formula  symmetry  method  energy offset between the first and second valence bands [eV]
BiAgKRb  Amm2  r2SCAN+rVV10  0.07
Ti3PbBa4O12  Im-3m  r2SCAN meta-GGA  0.00
Sn2Al2S5  Pna21  r2SCAN meta-GGA  0.01
C2H3KN4O4  P21/c  r2SCAN+rVV10  0.00
AgGaO5S  C2/c  r2SCAN meta-GGA  0.07
C12H12Br2CdN4O6  Fdd2  r2SCAN+rVV10  0.00
C15H13FN2O3  P-1  r2SCAN+rVV10  0.06
Sr5As2P6  C2/m  r2SCAN+rVV10  0.19
C14H13BrN2OS  P-1  r2SCAN+rVV10  0.03
ordered Cs0.5K0.5C  Pnma  r2SCAN meta-GGA  0.00
PdPbCl4  I-4m2  r2SCAN+rVV10  0.03
ScBaS2F  P4/mmm  r2SCAN meta-GGA  1.18
Na2FrSbS4  I-42m  r2SCAN+rVV10  0.00
Na2BaMg(PO4)2  P-3  r2SCAN meta-GGA  0.00
CuSmSrS3  Pnma  r2SCAN meta-GGA  0.00
CsNaSn2Br6  R3  r2SCAN+rVV10  1.88
Sc2LaNa3Se6  C2/m  r2SCAN+rVV10  0.00
NbLiTeO6  R3  r2SCAN meta-GGA  0.00
Cs2LiScCl6  R-3m  r2SCAN+rVV10  0.04
Bi2SrS4  Pnma  r2SCAN+rVV10  0.00
GaSrO2Cl  C2/m  r2SCAN meta-GGA  0.00
C17H13BrN4O2  P-1  r2SCAN+rVV10  0.10
YTmRb2Se4  P2/m  r2SCAN+rVV10  0.00
YKO2  P63/mmc  r2SCAN meta-GGA  0.00